Simulation summary

NbIrCo₂ (space group Amm2, No. 38), +2% uniaxial strain along [010], other dimensions held; r²SCAN; mean distance to the nearest neighbour 2.567 Å; shortest distance from Co to its first shell of neighbours 2.541 Å; longest distance from Co to its first shell of neighbours 2.911 Å